DFT results

With r2SCAN, we obtain for VRh3 (Pm-3m) a bulk modulus of 279 GPa.

With MACE-MPA-0 (machine-learned potential), we obtain for ordered Cs0.25Rb0.75GdTe2 (R-3m) a bulk modulus of 25 GPa.

Calculations on Sc2ZrTiCo4 (P4/mmm) with MACE-MPA-0 (machine-learned potential) yield a bulk modulus of 137 GPa.

With r2SCAN, we obtain for AgRh7 (Fm-3m) a bulk modulus of 251 GPa.

Calculations on Bi3CuCo (P63mc) with MACE-MPA-0 (machine-learned potential) yield a bulk modulus of 62 GPa.

Calculations on Pd7Au (Fm-3m) with PBEsol yield a bulk modulus of 199 GPa.

Calculations on Cu5Pt3 (Cmmm) with PET-MAD-S 1.6 (machine-learned potential) yield a bulk modulus of 176 GPa.

Calculations on CdNiMg2 (Fm-3m) with MACE-MPA-0 (machine-learned potential) yield a bulk modulus of 66 GPa.

With EAM (force field), we obtain for CuNi2Co3 (C2/m) a bulk modulus of 169 GPa.

With PET-OMat-S (machine-learned potential), we obtain for NiAl8MoTa2 (P3m1) a bulk modulus of 134 GPa.

With HSE06, we obtain for AgTa3 (Cmmm) (at 8 GPa) a bulk modulus of 204 GPa.

With r2SCAN, we obtain for Pb2NiCoZr2 (P-4m2) a bulk modulus of 116 GPa.